Calculated properties

At the LDA (VWN) level, Kr (#225) (remark: doubtful: it includes the strain energy of another functional's geometry) shows an energy relative to hcp of -4.11 meV atom⁻¹.